Computed values

Within r2SCAN+rVV10, SiF$_4$ on an aminated monoclinic HfO$_2$(001) slab with 3.8 bridging NH$_2$ and 3.8 bridging OH per nm² (coverage 0.95 × 10¹⁴ cm⁻², molecular state) (remark: the surface is metastable, as it has a lower form) is found to have a total Bader charge summed over the adsorbate atoms, net of nuclear charge of -0.06 e and an adsorbate-induced shift of the vacuum level of 1.24 eV.
Within HSE06-D3(BJ)//r2SCAN+rVV10, the etch step (*O)SiF3 + HF(g) + H2O(g) → *OH + H2O(g) + SiF4(g) (HF breaking the last Si-O back bond, with H2O as the proton's relay; once the site has reacted with 1 HF) on amorphous SiO$_2$ surface with 4.1 fluorine atoms per square nanometer (at the Si atom initially coordinated to three F at 1.56, 1.57 and 1.57 Å and one O at 1.61 Å, breaking the 1.61 Å bond, 1.45 nm² supercell) (remark: r2SCAN+rVV10 missed its lab check on barriers; one patch of a glass that a learned potential made; one site of one small amorphous model; the saddle may be that of another motion; the surface is metastable, as it has a lower form) is found to have a forward barrier from the adsorbed state of 0.56 eV, a transition-state energy relative to the separated reactants of -0.32 eV, a reverse activation energy relative to the adsorbed products of 0.80 eV and a ΔE$_{overall}$ (maximum of later-state minus earlier-state energy, incl. desorption) of 0.95 eV.